WNb2Hf2C5 (R3m), +1.6% biaxial strain in the (0001) plane / rev-vdW-DF2 / density of states within about 0.2 eV of the Fermi level 0.277 states/eV per atom
Li3Ag5 (P4/mmm), at 3 GPa / optB88-vdW / density of states within about 0.2 eV of the Fermi level 0.337 states/eV per atom
Mg2B3 (C2/m), on the lattice of Mg2C3 / hybrid DFT (HSE06) (remark: doubtful: a control may not isolate what it is meant to, or may not be quite as described) / density of states within about 0.2 eV of the Fermi level 0.183 states/eV per atom
Re2SSeTe2 (P3m1) / DFT (LDA) / density of states within about 0.2 eV of the Fermi level 0.888 states/eV per atom
Al3Pt2 (P-3m1), -2.4% uniaxial strain along [0001] / DFT (LDA) / density of states within about 0.2 eV of the Fermi level 0.179 states/eV per atom / uniaxial stress, positive in tension -7.184 GPa
NbRu3 (I4/mmm) / WC / density of states within about 0.2 eV of the Fermi level 1.076 states/eV per atom / mean Fermi velocity 4.352 10⁵ m/s
Ni2TaAl (P4/mmm) / PBEsol+SOC / density of states within about 0.2 eV of the Fermi level 0.661 states/eV per atom
CuCo3W2 (R-3m), on the lattice of Nb2Co3Cu / hybrid DFT (HSE06) / density of states within about 0.2 eV of the Fermi level 0.398 states/eV per atom / spin polarisation near the Fermi level -34.92 % / largest spin moment on one atom 2.229 μB
Cu2Gd (Imma), +3% biaxial strain in the (001) plane / HSEsol / density of states within about 0.2 eV of the Fermi level 0.540 states/eV per atom / spin polarisation near the Fermi level 9.96 % / largest spin moment on one atom 7.171 μB
InAg2SnBi (C2/m) / DFT (r2SCAN) / density of states within about 0.2 eV of the Fermi level 0.388 states/eV per atom
CdPb2NSb (P4/mmm) / DFT (LDA) / density of states within about 0.2 eV of the Fermi level 0.270 states/eV per atom
Cr3Mo2C2 (C2/m) / hybrid DFT (HSE06) (remark: doubtful: the average over energy may be far from the value at the Fermi level itself, and can even change the other way) / density of states within about 0.2 eV of the Fermi level 0.448 states/eV per atom
strontium molybdate(IV) (Imma), +1.5% uniaxial strain along [001], other dimensions held / hybrid DFT (HSE06) (remark: doubtful) / density of states within about 0.2 eV of the Fermi level 0.352 states/eV per atom
In3Pd2 (P-3m1), +1.2% biaxial strain in the (0001) plane / rSCAN / density of states within about 0.2 eV of the Fermi level 0.285 states/eV per atom
ZrHf2N2 (R3m), at 10 GPa / hybrid DFT (HSE06) / density of states within about 0.2 eV of the Fermi level 0.216 states/eV per atom
Pd2B (P63/mmc) / SCAN / density of states within about 0.2 eV of the Fermi level 0.492 states/eV per atom
Nb4Mo3Ir2 (P-3m1) / DFT-PBEsol / density of states within about 0.2 eV of the Fermi level 0.897 states/eV per atom
FeNiAl2 (P4/mmm) / PBEsol+SOC / density of states within about 0.2 eV of the Fermi level 0.554 states/eV per atom
Zr3IrCoNiAl3 (P-6), +3.6% biaxial strain in the (0001) plane / DFT (LDA) / density of states within about 0.2 eV of the Fermi level 0.525 states/eV per atom
Ru3Mo (Pmm2), +2% uniaxial strain along [010], other dimensions held / DFT (r2SCAN) / density of states within about 0.2 eV of the Fermi level 0.909 states/eV per atom / mean Fermi velocity 4.642 10⁵ m/s / energy relative to the unstrained cell 9.958 meV/atom / uniaxial stress, positive in tension 11.37 GPa
Ni5Pd2Fe2 (C2/m), -1.5% biaxial strain in the (010) plane / hybrid DFT (HSE06) / density of states within about 0.2 eV of the Fermi level 0.315 states/eV per atom / spin polarisation near the Fermi level -35.97 % / largest spin moment on one atom 3.446 μB
Pt5GaAs (P4/mmm) / DFT (LDA) / density of states within about 0.2 eV of the Fermi level 0.167 states/eV per atom
Al5RhTa (P4/mmm) / SOGGA / density of states within about 0.2 eV of the Fermi level 0.460 states/eV per atom / shear modulus (Hill average) 69.89 GPa / Young's modulus (Hill average) 179.6 GPa / elastic constant C11 232.6 GPa / elastic constant C12 72.53 GPa / elastic constant C13 98.81 GPa
Pt4ScEu3 (P4/mmm) / DFT-PBEsol / density of states within about 0.2 eV of the Fermi level 2.853 states/eV per atom / spin polarisation near the Fermi level 88.13 % / shear modulus (Hill average) 33.04 GPa / Young's modulus (Hill average) 89.20 GPa / elastic constant C11 134.7 GPa / elastic constant C12 78.97 GPa